Computed values

At the Boltzmann equation in PET-OMat, on a structure that the potential relaxed and DFT didn't level, Ca2Mn3O8 (C2/m) (temperature: 300) shows an average phonon thermal conductivity at 300 K from Boltzmann transport with an ML potential of 13.39 W/m-K, a maximum directional lattice thermal conductivity κ<sub>lat</sub> at T = 300 K (BTE with MLIP force constants) of 16.05 W/m-K, a lattice contribution to the thermal conductivity at 300 K, minimized over direction (Boltzmann equation, ML interatomic potential) of 8.99 W/m-K, a κ<sub>L</sub> anisotropy (max/min) at 300 K from the phonon BTE with an ML potential of 1.78, a Tr(κ<sub>L</sub>)/3 of the isotope-pure crystal at 300 K from the phonon Boltzmann equation with an ML interatomic potential of 13.49 W/m-K and a mean ratio of phonon linewidth to phonon frequency at 300 K from the Boltzmann equation with MLIP force constants of 0.92 %.
At the Boltzmann equation in PET-MAD, on a structure that the potential relaxed and DFT didn't level, HgGa<sub>4</sub>Sb<sub>4</sub>Te (R3m) (temperature: 300) shows an average phonon thermal conductivity at 300 K from Boltzmann transport with an ML potential of 4.24 W/m-K, a maximum directional lattice thermal conductivity κ<sub>lat</sub> at T = 300 K (BTE with MLIP force constants) of 5.36 W/m-K, a lattice contribution to the thermal conductivity at 300 K, minimized over direction (Boltzmann equation, ML interatomic potential) of 2.01 W/m-K, a κ<sub>L</sub> anisotropy (max/min) at 300 K from the phonon BTE with an ML potential of 2.66, a Tr(κ<sub>L</sub>)/3 of the isotope-pure crystal at 300 K from the phonon Boltzmann equation with an ML interatomic potential of 4.30 W/m-K and a mean ratio of phonon linewidth to phonon frequency at 300 K from the Boltzmann equation with MLIP force constants of 1.57 %.
According to Boltzmann equation in PET-OMat, on a structure that the potential relaxed and DFT didn't, calcium copper selenite (C2/c) (temperature: 300) (remark: without scattering by spins) has an average phonon thermal conductivity at 300 K from Boltzmann transport with an ML potential of 2.06 W/m-K, a maximum directional lattice thermal conductivity κ<sub>lat</sub> at T = 300 K (BTE with MLIP force constants) of 2.78 W/m-K, a lattice contribution to the thermal conductivity at 300 K, minimized over direction (Boltzmann equation, ML interatomic potential) of 1.20 W/m-K, a κ<sub>L</sub> anisotropy (max/min) at 300 K from the phonon BTE with an ML potential of 2.31, a Tr(κ<sub>L</sub>)/3 of the isotope-pure crystal at 300 K from the phonon Boltzmann equation with an ML interatomic potential of 2.07 W/m-K and a κ<sub>L</sub> along a at 300 K (MLIP, BTE) of 1.35 W/m-K.
According to Boltzmann equation in PET-MAD, on a structure that the potential relaxed and DFT didn't, orthorhombic Y<sub>2</sub>TiO<sub>5</sub> (temperature: 300) has an average phonon thermal conductivity at 300 K from Boltzmann transport with an ML potential of 6.73 W/m-K, a maximum directional lattice thermal conductivity κ<sub>lat</sub> at T = 300 K (BTE with MLIP force constants) of 9.87 W/m-K, a lattice contribution to the thermal conductivity at 300 K, minimized over direction (Boltzmann equation, ML interatomic potential) of 4.18 W/m-K, a κ<sub>L</sub> anisotropy (max/min) at 300 K from the phonon BTE with an ML potential of 2.36, a Tr(κ<sub>L</sub>)/3 of the isotope-pure crystal at 300 K from the phonon Boltzmann equation with an ML interatomic potential of 6.74 W/m-K and a mean ratio of phonon linewidth to phonon frequency at 300 K from the Boltzmann equation with MLIP force constants of 2.03 %.
According to Boltzmann equation in PET-MAD, on a structure that the potential relaxed and DFT didn't, Cu<sub>2</sub>ZnSiTe<sub>2</sub>S<sub>2</sub> (Fmm2) (temperature: 300) has an average phonon thermal conductivity at 300 K from Boltzmann transport with an ML potential of 5.57 W/m-K, a maximum directional lattice thermal conductivity κ<sub>lat</sub> at T = 300 K (BTE with MLIP force constants) of 6.15 W/m-K, a lattice contribution to the thermal conductivity at 300 K, minimized over direction (Boltzmann equation, ML interatomic potential) of 5.28 W/m-K, a κ<sub>L</sub> anisotropy (max/min) at 300 K from the phonon BTE with an ML potential of 1.16, a Tr(κ<sub>L</sub>)/3 of the isotope-pure crystal at 300 K from the phonon Boltzmann equation with an ML interatomic potential of 5.67 W/m-K and a mean ratio of phonon linewidth to phonon frequency at 300 K from the Boltzmann equation with MLIP force constants of 2.20 %.
At the Boltzmann equation in PET-OMat, on a structure that the potential relaxed and DFT didn't level, Gd4O4Se3 (Cm) (temperature: 300) (remark: without scattering by spins) shows an average phonon thermal conductivity at 300 K from Boltzmann transport with an ML potential of 5.50 W/m-K, a maximum directional lattice thermal conductivity κ<sub>lat</sub> at T = 300 K (BTE with MLIP force constants) of 8.58 W/m-K, a lattice contribution to the thermal conductivity at 300 K, minimized over direction (Boltzmann equation, ML interatomic potential) of 2.28 W/m-K, a κ<sub>L</sub> anisotropy (max/min) at 300 K from the phonon BTE with an ML potential of 3.77, a Tr(κ<sub>L</sub>)/3 of the isotope-pure crystal at 300 K from the phonon Boltzmann equation with an ML interatomic potential of 5.62 W/m-K and a κ<sub>L</sub> along a at 300 K (MLIP, BTE) of 5.63 W/m-K.
At the Boltzmann equation in PET-OMat, on a structure that the potential relaxed and DFT didn't level, α-MnMoO4 (C2/m) (temperature: 300) (remark: without scattering by spins) shows an average phonon thermal conductivity at 300 K from Boltzmann transport with an ML potential of 1.35 W/m-K, a maximum directional lattice thermal conductivity κ<sub>lat</sub> at T = 300 K (BTE with MLIP force constants) of 1.44 W/m-K, a lattice contribution to the thermal conductivity at 300 K, minimized over direction (Boltzmann equation, ML interatomic potential) of 1.20 W/m-K, a κ<sub>L</sub> anisotropy (max/min) at 300 K from the phonon BTE with an ML potential of 1.21, a Tr(κ<sub>L</sub>)/3 of the isotope-pure crystal at 300 K from the phonon Boltzmann equation with an ML interatomic potential of 1.35 W/m-K and a κ<sub>L</sub> along a at 300 K (MLIP, BTE) of 1.41 W/m-K.
According to Boltzmann equation in PET-OMat, on a structure that the potential relaxed and DFT didn't, PdIr<sub>2</sub>F<sub>9</sub> (P321) (temperature: 300) (remark: without scattering by electrons or spins) has an average phonon thermal conductivity at 300 K from Boltzmann transport with an ML potential of 2.24 W/m-K, a maximum directional lattice thermal conductivity κ<sub>lat</sub> at T = 300 K (BTE with MLIP force constants) of 3.04 W/m-K, a lattice contribution to the thermal conductivity at 300 K, minimized over direction (Boltzmann equation, ML interatomic potential) of 1.84 W/m-K, a κ<sub>L</sub> anisotropy (max/min) at 300 K from the phonon BTE with an ML potential of 1.65, a Tr(κ<sub>L</sub>)/3 of the isotope-pure crystal at 300 K from the phonon Boltzmann equation with an ML interatomic potential of 2.24 W/m-K and a κ<sub>L</sub> along a at 300 K (MLIP, BTE) of 1.84 W/m-K.
According to Boltzmann equation in PET-OMat, on a structure that the potential relaxed and DFT didn't, NaGd<sub>2</sub>Se<sub>3</sub> (Immm) (temperature: 300) (remark: without scattering by electrons or spins; metallic, and in good metals electrons carry most of the heat; the lattice part leaves out scattering by electrons, so may be too high) has an average phonon thermal conductivity at 300 K from Boltzmann transport with an ML potential of 6.68 W/m-K, a maximum directional lattice thermal conductivity κ<sub>lat</sub> at T = 300 K (BTE with MLIP force constants) of 8.07 W/m-K, a lattice contribution to the thermal conductivity at 300 K, minimized over direction (Boltzmann equation, ML interatomic potential) of 4.47 W/m-K, a κ<sub>L</sub> anisotropy (max/min) at 300 K from the phonon BTE with an ML potential of 1.81, a Tr(κ<sub>L</sub>)/3 of the isotope-pure crystal at 300 K from the phonon Boltzmann equation with an ML interatomic potential of 6.79 W/m-K and a κ<sub>L</sub> along a at 300 K (MLIP, BTE) of 7.52 W/m-K.
According to Boltzmann equation in PET-MAD, on a structure that the potential relaxed and DFT didn't, CaLu2O4 (Pnma) (temperature: 300, grain: 20) has an average phonon thermal conductivity at 300 K from Boltzmann transport with an ML potential of 3.09 W/m-K, a maximum directional lattice thermal conductivity κ<sub>lat</sub> at T = 300 K (BTE with MLIP force constants) of 5.51 W/m-K, a lattice contribution to the thermal conductivity at 300 K, minimized over direction (Boltzmann equation, ML interatomic potential) of 1.73 W/m-K, a κ<sub>L</sub> anisotropy (max/min) at 300 K from the phonon BTE with an ML potential of 3.18, a Tr(κ<sub>L</sub>)/3 of the isotope-pure crystal at 300 K from the phonon Boltzmann equation with an ML interatomic potential of 3.09 W/m-K and a mean ratio of phonon linewidth to phonon frequency at 300 K from the Boltzmann equation with MLIP force constants of 3.80 %.
At the Boltzmann equation in PET-MAD, on a structure that the potential relaxed and DFT didn't level, SrZn<sub>2</sub>O<sub>3</sub> (P2<sub>1</sub>2<sub>1</sub>2<sub>1</sub>) (temperature: 300) shows an average phonon thermal conductivity at 300 K from Boltzmann transport with an ML potential of 1.58 W/m-K, a maximum directional lattice thermal conductivity κ<sub>lat</sub> at T = 300 K (BTE with MLIP force constants) of 2.20 W/m-K, a lattice contribution to the thermal conductivity at 300 K, minimized over direction (Boltzmann equation, ML interatomic potential) of 1.27 W/m-K, a κ<sub>L</sub> anisotropy (max/min) at 300 K from the phonon BTE with an ML potential of 1.74, a Tr(κ<sub>L</sub>)/3 of the isotope-pure crystal at 300 K from the phonon Boltzmann equation with an ML interatomic potential of 1.59 W/m-K and a mean ratio of phonon linewidth to phonon frequency at 300 K from the Boltzmann equation with MLIP force constants of 4.90 %.
According to Boltzmann equation in PET-MAD, on a structure that the potential relaxed and DFT didn't, CuZnGaTe<sub>3</sub> (Cm) (temperature: 300) has an average phonon thermal conductivity at 300 K from Boltzmann transport with an ML potential of 11.41 W/m-K, a maximum directional lattice thermal conductivity κ<sub>lat</sub> at T = 300 K (BTE with MLIP force constants) of 11.85 W/m-K, a lattice contribution to the thermal conductivity at 300 K, minimized over direction (Boltzmann equation, ML interatomic potential) of 10.83 W/m-K, a κ<sub>L</sub> anisotropy (max/min) at 300 K from the phonon BTE with an ML potential of 1.09, a Tr(κ<sub>L</sub>)/3 of the isotope-pure crystal at 300 K from the phonon Boltzmann equation with an ML interatomic potential of 11.70 W/m-K and a mean ratio of phonon linewidth to phonon frequency at 300 K from the Boltzmann equation with MLIP force constants of 1.12 %.
According to Boltzmann equation in PET-OMat, on a structure that the potential relaxed and DFT didn't, Sc<sub>4</sub>Ga<sub>2</sub>O (I4/mmm) (temperature: 300) (remark: without scattering by electrons; metallic, and in good metals electrons carry most of the heat; the lattice part leaves out scattering by electrons, so may be too high) has an average phonon thermal conductivity at 300 K from Boltzmann transport with an ML potential of 4.83 W/m-K, a maximum directional lattice thermal conductivity κ<sub>lat</sub> at T = 300 K (BTE with MLIP force constants) of 6.32 W/m-K, a lattice contribution to the thermal conductivity at 300 K, minimized over direction (Boltzmann equation, ML interatomic potential) of 1.87 W/m-K, a κ<sub>L</sub> anisotropy (max/min) at 300 K from the phonon BTE with an ML potential of 3.39, a Tr(κ<sub>L</sub>)/3 of the isotope-pure crystal at 300 K from the phonon Boltzmann equation with an ML interatomic potential of 4.87 W/m-K and a κ<sub>L</sub> along a at 300 K (MLIP, BTE) of 6.32 W/m-K.
At the Boltzmann equation in PET-MAD, on a structure that the potential relaxed and DFT didn't level, defect chalcopyrite zinc gallium telluride (temperature: 300) shows an average phonon thermal conductivity at 300 K from Boltzmann transport with an ML potential of 6.15 W/m-K, a maximum directional lattice thermal conductivity κ<sub>lat</sub> at T = 300 K (BTE with MLIP force constants) of 6.83 W/m-K, a lattice contribution to the thermal conductivity at 300 K, minimized over direction (Boltzmann equation, ML interatomic potential) of 5.81 W/m-K, a κ<sub>L</sub> anisotropy (max/min) at 300 K from the phonon BTE with an ML potential of 1.17, a Tr(κ<sub>L</sub>)/3 of the isotope-pure crystal at 300 K from the phonon Boltzmann equation with an ML interatomic potential of 6.32 W/m-K and a mean ratio of phonon linewidth to phonon frequency at 300 K from the Boltzmann equation with MLIP force constants of 0.79 %.
According to Boltzmann equation in PET-MAD, on a structure that the potential relaxed and DFT didn't, Bi<sub>10</sub>Te<sub>3</sub> (R-3m) (temperature: 300) (remark: without scattering by electrons; metallic, and in good metals electrons carry most of the heat; the lattice part leaves out scattering by electrons, so may be too high) has an average phonon thermal conductivity at 300 K from Boltzmann transport with an ML potential of 1.19 W/m-K, a maximum directional lattice thermal conductivity κ<sub>lat</sub> at T = 300 K (BTE with MLIP force constants) of 1.65 W/m-K and a Tr(κ<sub>L</sub>)/3 of the isotope-pure crystal at 300 K from the phonon Boltzmann equation with an ML interatomic potential of 1.19 W/m-K.
According to Boltzmann equation in PET-MAD, on a structure that the potential relaxed and DFT didn't, IrP<sub>3</sub>O<sub>9</sub> (P-1) (temperature: 300) has an average phonon thermal conductivity at 300 K from Boltzmann transport with an ML potential of 3.86 W/m-K, a maximum directional lattice thermal conductivity κ<sub>lat</sub> at T = 300 K (BTE with MLIP force constants) of 4.45 W/m-K, a lattice contribution to the thermal conductivity at 300 K, minimized over direction (Boltzmann equation, ML interatomic potential) of 3.28 W/m-K, a κ<sub>L</sub> anisotropy (max/min) at 300 K from the phonon BTE with an ML potential of 1.36, a Tr(κ<sub>L</sub>)/3 of the isotope-pure crystal at 300 K from the phonon Boltzmann equation with an ML interatomic potential of 3.87 W/m-K and a mean ratio of phonon linewidth to phonon frequency at 300 K from the Boltzmann equation with MLIP force constants of 1.94 %.